DFT results

Q: What does GGA-PBE give for the (001) surface of MoCr₂Si₆ (space group C222) (slab thickness = 6.4 Å) (remark: doubtful)?
A: The mean nearest-neighbour distance is 2.476 Å, the film thickness t from the outermost nuclear positions is 4.485 Å and the smallest interatomic separation is 2.374 Å.

Task: estimate the DFT-LDA result for the (110) surface of 3C-silicon carbide (H-passivated thin film, t = 9.2 Å).
Answer: surface energy referenced to the bulk and molecular H₂ -0.234 J/m2

Task: estimate the r²SCAN result for the (100) surface of η2-AlCu (space group C2/m) (slab thickness = 18.9 Å).
Answer: mean density of states in a window of roughly ±0.2 eV centred on EF 0.227 states/eV per atom

Task: estimate the PBE0@PBE result for ordered Ba₀.₅Ca₀.₅F₂ (space group R3̄m).
Answer: calculated bandgap energy 9.39 eV